Simulation summary

With PBEsol, we obtain for CaCo2Ge2 (I4/mmm, #139) (on the lattice of BaCo2Ge2) an average nearest-neighbor distance ⟨dNN⟩ of 2.530 Å and a mean distance d_avg of the 22 nearest atoms from the Ca site of 3.613 Å.

With r²SCAN, we obtain for NbVW (P-3m1) a unit-cell parameter a of 4.457 Å, a c of 5.466 Å, a volumetric mass density of 11.57 g/cm3, an average nearest-neighbor distance ⟨dNN⟩ of 2.684 Å, a shortest Nb–neighbor distance in the first coordination shell of 2.664 Å and a maximum first-shell Nb–neighbour separation r_max of 3.192 Å.

With PET-OMAD-S (machine-learned potential), we obtain for Y2ScAg3 (P4/mmm, #123) (remark: without LO-TO splitting) a top zone-centre optical mode of 186 cm-1.

With vdW-DF3-opt2, we obtain for Ca4Ru (Pm-3m) a Voigt-Reuss-Hill Poisson ratio ν_VRH of 0.277, a polycrystalline longitudinal sound velocity of 4.308 km s⁻¹, a S-wave velocity of the polycrystalline material of 2.392 km s⁻¹ and a Debye characteristic temperature from elastic data of 246.5 K.

With PBEsol, we obtain for Sr3VAsO8 (R3m, #160) a formation energy of -2.65 eV atom⁻¹.

Calculations on Ra3SrSe4 (Cmmm, #65) with PET-MAD-S 1.6 (machine-learned potential) yield a bulk modulus of 32 GPa.

Calculations on InGa2Al (Pmmm, #47) with PBEsol yield a Voigt-Reuss-Hill Poisson ratio ν_VRH of 0.416, a polycrystalline longitudinal sound velocity of 3.383 km s⁻¹, a S-wave velocity of the polycrystalline material of 1.284 km s⁻¹ and a Debye characteristic temperature from elastic data of 160.9 K.

Calculations on Cd3Y6Al2In (Immm, #71) with rev-vdW-DF2 yield a calculated Eg of 0.00 eV.

With optPBE-vdW, we obtain for AuIn2Ag2Sb (R-3m, #166) a formation energy of -0.02 eV atom⁻¹.

With r²SCAN, we obtain for TiCoNiAl3 (I4/mmm, #139) a degree of spin polarisation around EF of 5.10 %, a maximum phonon frequency at Γ (simulation cell) of 382.1 cm-1 and a maximum spin magnetic moment on a single atom of 1.099 Bohr magnetons.

Calculations on SrCaS6 (P-4, #81) with PET-OMAD-S (machine-learned potential) yield a volume of 20.3 Å³ per atom.

With HSE06, we obtain for Ca2SrSn2O7 (I4/mmm, #139) a calculated lowest direct band-gap energy E_dir of 4.365 eV.

Calculations on Hg2GeSiAs4 (I-4, #82) with optB88-vdW yield a lowest Γ-point phonon frequency excluding acoustic modes (imaginary reported as negative) of 27.76 cm-1.

With HSE06, we obtain for HfNbMo2C4 (Cmmm, #65) an electronic density of states near the Fermi level (within about 0.2 eV) of 0.369 states/eV per atom.

With PBEsol, we obtain for Y2VCu3 (R-3m, #166) a volume of 17.1 Å³ per atom.

Calculations on Ca2FeCo3Si2P2 (C2, #5) with LAK yield an electronic density of states near the Fermi level (within about 0.2 eV) of 0.349 states/eV per atom.

Calculations on CsRbTe (F-43m, #216) with HSE06 yield a calculated lowest direct band-gap energy E_dir of 2.913 eV, a harmonic average of the effective mass of holes over crystal directions of 2.112 m_0, an arithmetic mean of the Voigt and Reuss shear moduli of 4.73 GPa, a polycrystalline Young's modulus (Hill) of 12.45 GPa, an elastic tensor component C11 of 18.83 GPa and an elastic tensor component C12 of 7.50 GPa.

With LDA, we obtain for Pb2Ge3SeTe4 (Imm2) a harmonic average of the effective mass of holes over crystal directions of 0.251 m_0.

Calculations on BaLa2Se3 (P-3m1, #164) with PBEsol yield an elastic tensor component C33 of 90.88 GPa, an elastic tensor component C44 of 51.53 GPa, a Voigt-Reuss-Hill Poisson ratio ν_VRH of 0.283, a polycrystalline longitudinal sound velocity of 4.130 km s⁻¹, a S-wave velocity of the polycrystalline material of 2.270 km s⁻¹ and a Debye characteristic temperature from elastic data of 244.1 K.

With PBEsol, we obtain for Pb4ZnS3Se2 (I4mm, #107) (remark: without LO-TO splitting) a top zone-centre optical mode of 242 cm-1.

Calculations on InGa2BAs4 (R3m) with PBEsol yield a lowest Γ-point phonon frequency excluding acoustic modes (imaginary reported as negative) of 39.36 cm-1.

Calculations on ZrSe2I2 (C2/m) (-1% biaxial strain in the (001) plane) with DD-r2SCANH yield a calculated Eg of 2.32 eV.

Calculations on Ti3MoW2Ge2Si (Amm2, #38) with LDA yield an electronic density of states near the Fermi level (within about 0.4 eV) of 0.751 states/eV per atom and a mixing enthalpy with respect to P-62m Ti3Mo3Ge2Si and P-62m Ti3W3Ge2Si of -1.263 meV atom⁻¹.

With PBEsol, we obtain for Cs2MgPbS4 (I-42m, #121) a Debye characteristic temperature from elastic data of 176.7 K.